Simulation summary

[HSE06 on r2SCAN geometries] amorphous Ga-Zn oxide (Ga:Zn = 5:1), Ga atom (neighbours O at 1.80, 1.83 and 1.89 Å; nearest metal Ga at 2.74 Å; 1.8 Å from the defect) with the most spin in its sphere at an O vacancy holding one H (charge 0; as H on metal; the missing O was bonded to 3 Ga; nearest metals Ga at 1.6 Å, Ga at 1.8 Å, Ga at 2.0 Å, Ga at 3.5 Å and Ga at 3.5 Å) (remark: a learned potential made the glass; the structure isn't a minimum in HSE06; this form is never the stable one in HSE06): s-projected atomic spin population (PAW sphere) = 0.079 electrons, on-site p spin magnetisation within the PAW radius = 0.110 electrons, d component of the site-projected spin magnetisation (PAW sphere) = 0.012 electrons
[HSE06 + Boltzmann transport with a constant relaxation time] Cu3AsS4 (P-43m), r2SCAN structure (remark: the same calculation in r2SCAN missed its lab check on Hall coefficients for a constant mean free path; the mean Hall coefficient's sign depends on the scattering that is assumed): ordinary Hall effect (OHE) coefficient at 295 K (weak field, negative for electrons) = -55.1 ×10⁻¹⁰ m³/C
[RPBE//r2SCAN+rVV10] a-SiO2 with 4.1 OH/nm², reaction O-H* + O-Zr(NEtMe)3* → (O)2Zr(NEtMe)2* + HNEtMe (later ligand exchange; following O-H* + Zr(NEtMe)4 → O-Zr(NEtMe)3* + HNEtMe; the grafted Zr is bonded to one O of the surface), 1.45 nm² cell (remark: not checked against measurements; one patch of a glass that a learned potential made): E_rxn to the isolated products, best site sampled = -0.76 eV
[harmonic transition-state theory on r2SCAN+rVV10//rev-vdW-DF2] reaction MoCp(CO)2(NO)* → MoCp(CO)(NO)* + CO* on Mo(110) precovered with 4.6 H per nm², 1.75 nm² cell (remark: the same calculation in rev-vdW-DF2 missed its lab check on clean surfaces' barriers; may be too fast, as any rise to the separated fragments isn't counted): lg(k_fwd/s⁻¹) at 200 °C = 7.5, lg(k_fwd/s⁻¹) at 300 °C = 8.5, lg(k_fwd/s⁻¹) at 400 °C = 9.2, base-10 logarithm of the reaction probability per incident gas molecule at 300 °C, if not blocked by the layer = 0.0